Simulation summary

| formula | space group | system | method | remark | energy of formation [eV/atom] |
|---|---|---|---|---|---|
| Si₂W₃Zr | Fmm2, No. 42 | - | hybrid DFT (HSE06) | doubtful: it includes the strain energy of another functional's geometry | -0.2 |
| Ge₄MnSe₅ | I4, No. 79 | - | N12 | not the ground state | -0.1 |
| Co₂Mg₄SrY | Amm2, No. 38 | - | MACE-MPA-0 (machine-learned potential) | - | 0.0 |
| NbCu2Al | P4/mmm | - | DFT (r2SCAN) | - | -0.1 |
| Ti2ZrSeTe5 | P3m1 | - | DFT (LDA) | doubtful: it includes the strain energy of another functional's geometry | -0.8 |
| CuPdZr₂ | P4/mmm, No. 123 | - | PET-OMAD-S (machine-learned potential) | - | -0.4 |
| Co₃Ir₂ | I4/mmm, No. 139 | - | vdW-DF-cx | doubtful: it includes the strain energy of another functional's geometry | 0.1 |
| Li2AgIn | F-43m | - | DFT-PBEsol | - | -0.3 |
| BiHgP | R3m, No. 160 | - | SevenNet-0 (machine-learned potential) | doubtful: it relaxed to a cell whose proportions differ from the given one's by over 8% | 0.2 |
| B₂MgTe₄ | I4/m, No. 87 | - | DFT (r2SCAN) | - | 0.0 |
| In₅Ni | Pmma, No. 51 | - | WC | - | 0.0 |
| SrNbS3 | Pm-3m | - | TM | - | -1.4 |
| BaInSrZn₆ | P-3m1, No. 164 | P-3m1 ordered phase, 0% dissimilar pairs | BLYP | doubtful: it includes the strain energy of another functional's geometry | -0.2 |
| Ga₃Ir₂Mg₂ | C2/m, No. 12 | - | vdW-DF-C09 | doubtful: it includes the strain energy of another functional's geometry | -0.4 |
| Y5Te7 | C2/m | - | MACE-MPA-0 (machine-learned potential) | - | -1.4 |
| SnNbMoS6 | P3m1 | - | hybrid DFT (HSE06) | doubtful: it includes the strain energy of another functional's geometry | -0.6 |